compound  symmetry  system  functional  result
CdZnSeTe  P3m1  (11-20) surface, 8.7 Å film  PBE  nearest-neighbor distance averaged over all atoms 2.563 Å; vertical distance between the film's topmost and bottommost nuclei 7.538 Å; smallest interatomic separation 2.434 Å
Ca-Au-Pb compound Ca2Au2Pb  P4/mbm, no. 127  (100) face, t_film = 11.9 Å  PBEsol  nearest-neighbor distance averaged over all atoms 2.922 Å; vertical distance between the film's topmost and bottommost nuclei 10.17 Å; smallest interatomic separation 2.822 Å
InGaN2  Pmc21  (010) surface, 17.7 Å film  PBE  nearest-neighbor distance averaged over all atoms 2.010 Å; vertical distance between the film's topmost and bottommost nuclei 15.61 Å; smallest interatomic separation 1.956 Å
Al3BN4  -  two-dimensional (2D) nanosheet  PBE  nearest-neighbor distance averaged over all atoms 1.624 Å; thickness d from the bottommost to the topmost atom 0.000 Å; lattice parameter a 5.956 Å; mean B–neighbor distance (3 nearest neighbors) 1.522 Å; mean Al–neighbor distance (3 nearest neighbors) 1.791 Å
LaIrP  I41md  (110) surface, 7.3 Å film  r2SCAN  nearest-neighbor distance averaged over all atoms 2.534 Å; vertical distance between the film's topmost and bottommost nuclei 5.708 Å; smallest interatomic separation 2.268 Å
Sc2AlAs3  Immm  (001) surface, 17.2 Å film  PBE  nearest-neighbor distance averaged over all atoms 2.647 Å; vertical distance between the film's topmost and bottommost nuclei 15.61 Å; smallest interatomic separation 2.573 Å
TaNb2N3  R32  (10-10) surface, 8.9 Å film  PBE  nearest-neighbor distance averaged over all atoms 2.158 Å; vertical distance between the film's topmost and bottommost nuclei 7.233 Å; smallest interatomic separation 2.047 Å
In2AlP2As (11-20)  P3m1, no. 156  t_film = 8.3 Å  PBE  nearest-neighbor distance averaged over all atoms 2.474 Å; vertical distance between the film's topmost and bottommost nuclei 6.850 Å; smallest interatomic separation 2.338 Å
ordered Mg0.2Zn0.8O (100)  I-4, no. 82  t_film = 7.2 Å  PBEsol  nearest-neighbor distance averaged over all atoms 1.911 Å; vertical distance between the film's topmost and bottommost nuclei 6.536 Å; smallest interatomic separation 1.861 Å
2H-SnS2  P-3m1, no. 164  two-dimensional (2D) nanosheet, 3L  PBE+D3(BJ)  nearest-neighbor distance averaged over all atoms 2.585 Å; thickness d from the bottommost to the topmost atom 14.61 Å; average interlayer distance d 5.820 Å
ordered In0.5Ga0.5S  R3m, no. 160  two-dimensional (2D) nanosheet, 4L  PBE+D3(BJ)  nearest-neighbor distance averaged over all atoms 2.442 Å; thickness d from the bottommost to the topmost atom 28.62 Å; average interlayer distance d 7.894 Å
niobium tungsten molybdenum sulfide NbWMoS6  Cm, no. 8  two-dimensional (2D) nanosheet, 1-layer  PBE+D3(BJ)  nearest-neighbor distance averaged over all atoms 2.415 Å; thickness d from the bottommost to the topmost atom 3.149 Å; lattice parameter a 3.221 Å; lattice parameter b 16.74 Å